First-principles data

crystal & space group & functional & formation energy [eV/atom] & observed \\
\hline
Pa-Tc-Ru-Sn compound Pa3Tc2RuSn3 & No. 189 & r2SCAN meta-GGA & -0.43 & - \\
strontium cyanamide & No. 58 & r2SCAN meta-GGA & -0.98 & SrCN2 (phase not stated): formation enthalpy -72.5 kcal/mol (298 K) \\
strontium lanthanum oxide SrLa2O4 & No. 166 & HSE06 hybrid DFT & -3.17 & - \\
strontium zinc oxysulfide & No. 160 & rev-vdW-DF2 & -1.90 & - \\
CZTSe & No. 121 & HSE06 hybrid DFT & -0.53 & Cu2ZnSnSe4 (I-4): formation enthalpy -391.91 kJ/mol, or -0.50773 eV/atom (298 K, calorimetry from elements) \\
yttrium thorium silicide YTh3Si8 & No. 115 & DFT (PBEsol) & -0.66 & - \\
BeAs2O6 & No. 136 & r2SCAN meta-GGA & -1.55 & - \\
Rb2LiSbF6 & No. 225 & rev-vdW-DF2 & -2.74 & - \\
Li2PtH3 & Immm & r2SCAN meta-GGA & -0.49 & - \\
Fe-Co-Ga compound FeCo3Ga4 & No. 229 & DFT (PBEsol) & -0.30 & - \\
strontium gallium oxide Sr2Ga2O5 & No. 61 & r2SCAN meta-GGA & -2.60 & - \\
π-phase Cr3Ni2N & - & r2SCAN meta-GGA & -0.22 & - \\
Li5Sc4NbRh4CdSn5 & No. 82 & r2SCANh & -0.66 & - \\
La2InN3 & Pnma & r2SCAN meta-GGA & -1.06 & - \\
NaMg5CdInO8 & No. 71 & r2SCAN meta-GGA & -2.41 & - \\
SrAg6Al4Ge2O12 & No. 8 & r2SCAN meta-GGA & -2.06 & - \\